SnTaS2 (space group P63/mmc)
functional: r²SCAN+rVV10
flat-surface absorptance averaged over the solar spectrum: 48 %
plasmonic quality factor −ε1/ε2 at 633 nm: 0.24
reflectivity R(λ = 633 nm): 51 %
daylight transmittance at a film thickness of 10 nm: 49 %
ΔR between polarizations at 633 nm: 21 points
second-highest principal plasma energy divided by the highest: 1

MgIn2Se4 (space group Fd-3m)
functional: r²SCAN+rVV10
mass per unit volume: 5.26 g/cm3
E_compound − E_competing phases: 10 meV/atom
E_coh: 3.47 eV per atom

orthorhombic potassium thioantimonate
functional: r²SCAN
total magnetic moment per atom: 0.00 μB per atom

TlBaLaF6 (space group P-6)
functional: HSE06
calculated smallest valence-to-conduction band separation at the same k-point: 5.11 eV

BiInO4 (space group Cmmm, no. 65)
functional: r²SCAN
total magnetic moment per atom: 0.00 μB per atom

Mo3Tl2As3 (space group P-6m2)
functional: a learned potential, at 300 K with vibrations, on a structure that the potential relaxed and DFT didn't
finite-temperature volume V at room temperature (MLIP, vibrations included): 22.80 Å3/atom

ordered PdHg0.5Zn0.5 (space group I4/mmm, no. 139)
functional: PBE
ΔHf: -0.33 eV per atom

ordered Ga0.2Al0.8N (space group P3m1, no. 156), temperature: 300
functional: Boltzmann equation in PBEsol
average phonon thermal conductivity at room temperature from Boltzmann transport with the PBEsol functional: 124.42 W m⁻¹ K⁻¹